{"compound": "ZrPt3", "space_group": "I4/mmm", "method": "DFT (PBEsol)", "Debye temperature ΘD from the average sound velocity [K]": 325.2}
{"compound": "Nb2V2B3", "space_group": "C2/m", "method": "DFT (PBEsol)", "Debye temperature ΘD from the average sound velocity [K]": 632.2}
{"compound": "anatase-type stannic oxide", "method": "rigid-ion Morse (force field)", "Debye temperature ΘD from the average sound velocity [K]": 459.9, "experimental value": "SnO2 (rutile, P42/mnm): Debye temperature = 563 K"}
{"compound": "InAsS4", "space_group": "I-4", "method": "DFT (PBEsol)", "Debye temperature ΘD from the average sound velocity [K]": 193.3}
{"compound": "Fe3Ru4Si", "space_group": "I4/mmm", "method": "PET-OMat-S (machine-learned potential)", "Debye temperature ΘD from the average sound velocity [K]": 468.4}
{"compound": "Ba4Ru2SO7", "space_group": "C2/m", "method": "DFT (PBEsol)", "Debye temperature ΘD from the average sound velocity [K]": 336.1}
{"compound": "Cd5OS4", "space_group": "I-4m2", "method": "DFT (PBEsol)", "Debye temperature ΘD from the average sound velocity [K]": 212.0}
{"compound": "Sr2AgSn", "space_group": "P21/m", "method": "r2SCAN meta-GGA", "Debye temperature ΘD from the average sound velocity [K]": 193.2}
{"compound": "Ni2CuAl", "space_group": "P4/mmm", "method": "DFT (PBEsol)", "Debye temperature ΘD from the average sound velocity [K]": 511.2}
{"compound": "IrGeTe4", "space_group": "P2/m", "method": "rVV10", "Debye temperature ΘD from the average sound velocity [K]": 207.2}
{"compound": "Sn8Ge3Si5", "space_group": "Pm", "method": "PET-OMAD-S (machine-learned potential)", "Debye temperature ΘD from the average sound velocity [K]": 240.9}
{"compound": "Rb2InH5", "space_group": "P4/mmm", "method": "DFT (PBEsol)", "Debye temperature ΘD from the average sound velocity [K]": 237.8}
{"compound": "KNaPH", "space_group": "P3m1", "method": "DFT (PBEsol)", "Debye temperature ΘD from the average sound velocity [K]": 278.0}
{"compound": "CrAgTe4", "space_group": "P2/m", "method": "MACE-MPA-0 (machine-learned potential)", "Debye temperature ΘD from the average sound velocity [K]": 157.2}
{"compound": "NiAs-type PtSn", "method": "DFT (PBEsol)", "Debye temperature ΘD from the average sound velocity [K]": 235.8}
{"compound": "Cs2MnCl4", "space_group": "I4/mmm", "method": "DFT (PBEsol)", "remark": "not the ground state", "Debye temperature ΘD from the average sound velocity [K]": 167.6}
{"compound": "InNiGaF6", "space_group": "P312", "method": "DFT (PBEsol)", "Debye temperature ΘD from the average sound velocity [K]": 251.4}
{"compound": "In2BiSe", "space_group": "P4/mmm", "method": "HSE06 hybrid DFT", "Debye temperature ΘD from the average sound velocity [K]": 202.2}
{"compound": "VCo2Ga", "space_group": "Fm-3m", "method": "DFT (PBEsol)", "Debye temperature ΘD from the average sound velocity [K]": 491.4}
{"compound": "Zr2CoPdSi2", "space_group": "C2/m", "method": "r2SCAN meta-GGA", "Debye temperature ΘD from the average sound velocity [K]": 506.3}
{"compound": "GdAu2Mg", "space_group": "Fm-3m", "system": "on the lattice of GdAu2Li", "method": "DFT (PBEsol)", "Debye temperature ΘD from the average sound velocity [K]": 157.7}
{"compound": "Be8HfTa3", "space_group": "Fmmm", "method": "DFT (PBEsol)", "Debye temperature ΘD from the average sound velocity [K]": 557.3}
{"compound": "Hf2NbAl", "space_group": "Cmcm", "method": "DFT (PBEsol)", "Debye temperature ΘD from the average sound velocity [K]": 276.7}
{"compound": "InAlTe2", "space_group": "R-3m", "method": "r2SCAN meta-GGA", "Debye temperature ΘD from the average sound velocity [K]": 195.0}